Simulation summary

polar orthorhombic Hf0.5Zr0.5O2 (space group 29) with cation-site Pr at 6.25% and compensating O vacancies on 1.56% of the O sublattice, no applied stress, random alloy modelled by one Hf15Zr15Pr2O63 SQS, single-domain, axis convention: 1 the longest axis, 3 parallel to P on the fluorite-referenced branch / r2SCAN (remark: not checked against measurements) / d33 -2.1 pm/V / d31 -3.6 pm/V / d32 -2.8 pm/V / d15 -4.4 pm/V / d24 7.4 pm/V / effective thin-film piezoelectric constant d33,f, clamped in plane, along c -4.01 pm/V
O vacancy near the interface of amorphous HfO2 on one-layer WSe2, d = 3.2 Å from interface 1 into a-HfO2, local coordination 3 × Hf / HISS (remark: one site in one model; shallow levels aren't counted; a nearby site is lower; a lower state of another sort isn't counted; the defect moves or rebonds away from this site; a lower structure may be missing) / stable defect charge at E_F = E_V of 1L-WSe2 2 e / stable charge state with the Fermi level at the conduction band minimum of monolayer WSe2 1 e
a free-standing (-111) film of 6 cation layers cut from monoclinic (P21/c) ZrO2, with 2 H2O taken up on each face, doped with 2 La for Zr and 1 O vacancy per 44 Å² cell, dopants in the outermost cation layer / r²SCAN on r²SCAN+rVV10 geometries (remark: the same calculation in r2SCAN+rVV10 missed its lab check; includes a lasting rearrangement of the host) / segregation energy relative to the film center (negative if favorable) -1.113 eV per La
amorphous In-Zn-O with In:Zn = 5:1, O atom (bonded to 4 In at 2.08 to 2.25 Å), sample 4, generated by quenching, no defect introduced / LAK on r²SCAN geometries (remark: such values missed their lab check; a learned potential made the glass) / ¹⁷O quadrupole coupling constant (C_Q) 2.16 MHz
amorphous InGaZnO4 with 6.9 OH per nm², surface Ga atom (bonded to 3 O, and to N of the adsorbate; 1.5 Å below the adsorbate-free surface's top heavy atom) beside the adsorbed product of the step O-SnMe(NMe2)2* + H2O → O-SnMe(NMe2)(OH)* + HNMe2 (earlier: SnMe(NMe2)3 binds at O-H and loses NMe2 as HNMe2), coverage 0.86 per nm² / HSE06 ΔSCF on r²SCAN+rVV10 geometries (remark: its lab check passed, but had no case like this; one small patch, and a learned potential made the glass; the surface is metastable, as it has a lower form; the product may have lower forms) / gallium 2p3/2 core-electron binding energy shift (ΔCEBE) from the same level in the substrate 0.58 eV
Ir in place of one Rh atom 0.2 Å below the Al/Rh-terminated RhAl(110) surface / rev-vdW-DF2 (remark: this method missed its lab check on pure metals; reference state: run without spin, though it may be magnetic) / energy of segregation from the corresponding site 4.3 Å deep to this site (negative if favorable) 0.00 eV
NbN (space group P-6m2), Ga migration by the vacancy mechanism, on N's site, paired with a vacancy of N / optB86b-vdW on r²SCAN geometries (remark: not checked against measurements; activation energies built on it missed their lab check) / migration barrier within the (001) plane 3.17 eV / upper-bound activation energy for migration in three dimensions 5.55 eV / energy of the highest solute–vacancy exchange transition state above the lowest-energy solute–vacancy pair 1.73 eV
oxidation by aqueous ClO⁻ of the Si-Si bond at a (100)-like Si(OH)F-Si edge site of the H-terminated Si10 cage model of silicon, microsolvated by 3 additional H2O, c(etchant) = 1 mol/L, oxidation in multiple steps / PBE0-D3(BJ)/SMD//B3LYP-D4 (remark: this method missed its lab check; the change with temperature is unreliable; rough, as its top isn't a saddle; only the oxidant's O transfer was searched, and its Cl transfer may be much faster) / base-10 logarithm of the per-bond Eyring rate in s⁻¹ at 80 °C and an etchant concentration of 1 mol L⁻¹ 6.0
amorphous In-Ga-Zn-O (In:Ga:Zn = 4:1:1), In atom (neighbours O at 2.06, 2.10, 2.14, 2.19 and 2.45 Å; nearest metal In at 3.09 Å; 2.26 Å from the defect) at an O vacancy (charge +2; the missing O was bonded to 3 In; nearest metals In at 2.3 Å, In at 2.5 Å, In at 2.8 Å, In at 3.0 Å and In at 3.1 Å) / LAK on r²SCAN geometries (remark: such values missed their lab check, which had only other elements; a learned potential made the glass) / C_Q(¹¹⁵In) 164 MHz / EFG tensor asymmetry 0.72
Na-Y co-doped wurtzite ZnO with 4.17% Na and 4.17% Y on the cation sites, no applied stress, one quasirandom Zn44Na2Y2O48 supercell, lowest-energy route found for polarity inversion of 48 f.u., path unconstrained / r²SCAN+rVV10 / transition-state cell volume normalized per cation site 24.45 Å³ / c/a ratio at the saddle point 1.585 / theoretical E_g (at the transition state) 1.3 eV
the reaction AlH3(N(CH3)3)* → AlH2(N(CH3)3)* + H* on Al/Ni-terminated NiAl(110) precovered with 3.0 (EtCp) per nm², 1.64 nm² cell / r²SCAN+rVV10//rev-vdW-DF2 (remark: the same calculation in rev-vdW-DF2 missed its lab check on clean surfaces' barriers; any barrier to entering the layer is left out) / transition-state energy relative to the gas-phase reactant -1.25 eV
the reaction SiH2Cl2* → SiHCl2* + H* on Si-terminated NiSi2(111) precovered with 5.2 CH2CHCH2 per nm², 1.15 nm² cell / optB88-vdW//rev-vdW-DF2 (remark: the same calculation in rev-vdW-DF2 missed its lab check on clean surfaces' barriers; the layer has a lower arrangement that the search missed; the barrier may be too high, as the path starts above the reactants' lowest state; the surface itself rearranges; the layer rearranges into a higher form than its reference, and a lower one may exist; the search may have missed a lower arrangement of the layer) / transition-state energy relative to the gas-phase reactant 1.43 eV / change in apparent activation energy relative to the clean surface, both measured from the gas phase 1.33 eV